Simulation summary

When Li2TlBiCl6 [R-3] is calculated with r2SCAN+rVV10, the Tl 6s orbital occupancy per atom is 2.0, the mean energy of the filled thallium 6s states measured from the valence band edge is -3.21 eV, the Tl 6p orbital occupancy per atom is 0.6, the Bi 6s orbital occupancy per atom is 2.0, the mean energy of the filled bismuth 6s states measured from the valence band edge is -9.15 eV and the Bi 6p orbital occupancy per atom is 1.8.

We ran r2SCAN with spin–orbit coupling on Co21Zr2B6 [Fm-3m, No. 225] and found that its total spin magnetisation (μ₀M_spin) is 1.09 T.

When NaK2H3 [P-3m1, No. 164] is calculated with r²SCAN, the ⟨V_Bader⟩(K) is 22.9 Å^3, the ⟨V_Bader⟩(Na) is 11.1 Å^3 and the ⟨V_Bader⟩(H) is 20.0 Å^3.

We ran r²SCAN on BiAu2Tb5 [I4/mcm, No. 140] and found that its R at λ = 450 nm is 37 %, its R at λ = 550 nm is 44 %, its R at λ = 633 nm is 49 % and its R at λ = 650 nm is 50 %.

When V6FeSb3O24 [R3, No. 146] is calculated with r2SCAN+U, the ⟨V_Bader⟩(Fe) is 7.5 Å^3, the ⟨V_Bader⟩(V) is 7.6 Å^3, the ⟨V_Bader⟩(Sb) is 8.7 Å^3 and the ⟨V_Bader⟩(O) is 17.0 Å^3.

When YMgCu2 [Amm2] is calculated with r²SCAN, the ⟨V_Bader⟩(Y) is 17.0 Å^3, the ⟨V_Bader⟩(Mg) is 8.1 Å^3 and the ⟨V_Bader⟩(Cu) is 26.0 Å^3.

When SnZr4Te5 [C2/m, No. 12] is calculated with r2SCAN+rVV10, the resistivity–mean free path product along the worst axis is 66.3 ×10⁻¹⁶ Ω m².

When Lu6CoBr10 [P-1] is calculated with r2SCAN+rVV10, the mean Bader charge on lutetium atoms is 1.70 e, the mean Bader charge on cobalt atoms is -2.81 e and the mean Bader charge on bromine atoms is -0.74 e.